Calculations on La incorporated on the Sr sublattice (La_Sr) (site 1 of 2) in Sr2CrN3 (space group No. 2) (substitution level 1/12) with r2SCAN yield a unit cell dimension a of 5.675 Å, a b lattice parameter of 5.954 Å, a length of lattice vector c of 6.639 Å, an average of the 6 shortest interatomic distances from the doping site of 2.614 Å and a relative variation of the volume per atom of -0.450 %. Calculations on Li incorporated on the Sn sublattice (Li_Sn) in alpha-PbO2-type tin dioxide (space group No. 60) (substitution level 1/16) with HSE06 yield a unit cell dimension a of 4.690 Å, a b lattice parameter of 5.780 Å, a length of lattice vector c of 5.242 Å, an average of the 6 shortest interatomic distances from the doping site of 2.060 Å and a relative variation of the volume per atom of 0.384 %. Calculations on rutile hafnium oxide with r2SCAN yield a unit cell dimension a of 4.816 Å, a length of lattice vector c of 3.206 Å, a density of 9.398 g/cm³, an avg. NN distance rNN of 2.078 Å and a mean interatomic distance between hafnium and its 6 nearest neighbouring atoms of 2.080 Å. Experiment gives HfO2 (tetragonal, P42/nmc) a density of 10.1 g/cm³. Calculations on Tl4STe (space group P-1) with PBEsol yield a unit cell dimension a of 4.502 Å, a b lattice parameter of 7.008 Å, a length of lattice vector c of 7.028 Å, a density of 8.574 g/cm³, an avg. NN distance rNN of 2.940 Å and a mean interatomic distance between tellurium and its 6 nearest neighbouring atoms of 3.171 Å. Calculations on Ga incorporated on the Cd sublattice (Ga_Cd) (site 4 of 4) in Cd4Hg3S6Se (space group No. 8) (Ga doping level: 12.5%) with r2SCAN yield a unit cell dimension a of 18.28 Å, a b lattice parameter of 4.193 Å, a length of lattice vector c of 10.28 Å, an average of the 4 shortest interatomic distances from the doping site of 2.326 Å and a relative variation of the volume per atom of -0.429 %. With PBEsol, we obtain for Mn substituting for Co (next to 9 Co and 3 Cu) in Co3Ni2Cu3 (space group R3m) (16.7% Mn) a unit cell dimension a of 2.459 Å, a length of lattice vector c of 48.92 Å, an average of the 12 shortest interatomic distances from the doping site of 2.458 Å and a relative variation of the volume per atom of -0.341 %. With r²SCAN+D3(BJ), we obtain for ZnC (space group No. 164) a unit cell dimension a of 2.473 Å and a length of lattice vector c of 9.653 Å. Calculations on Pd incorporated on the Ge sublattice (Pd_Ge) in D019 Fe3Ge (substitution level 1/6) with r2SCAN yield a unit cell dimension a of 5.196 Å, a length of lattice vector c of 4.236 Å, an average of the 12 shortest interatomic distances from the doping site of 2.639 Å and a relative variation of the volume per atom of 1.171 %.